Calculated properties

Compound	Space group	System	Theory	Remark	Principal ¹⁷O hyperfine value (smallest in size) [MHz]	Principal ¹⁷O hyperfine value (middle in size) [MHz]	Principal ¹⁷O hyperfine value (largest in size) [MHz]	Core-polarization part of the isotropic ¹⁷O hyperfine coupling [MHz]
beta-Ga2O3	C2/m	Zn on Ga's site next to Zn on Ga's site, charge -1, spin 1/2, on the Ga site with 4 O at a mean 1.84 Å and the Ga site with 4 O at a mean 1.84 Å, about Cs symmetry, nucleus: O with 3 Ga at 1.85 to 1.99 Å, 2.55 Å from the atom with the most spin	hybrid DFT (HSE06)	-	-8.19	-8.23	-58.7	14.1
monoclinic HfO2	-	Y–N defect pair (Y_Hf–N_O), charge -1, spin 1/2, on the O site with 4 Hf at a mean 2.20 Å, about C1 symmetry, nucleus: O with 4 Hf at 2.12 to 2.30 Å, 2.6 Å from the atom with the most spin	hybrid DFT (HSE06)	this charge is never the stable one	-7.67	-7.80	-23.5	4.01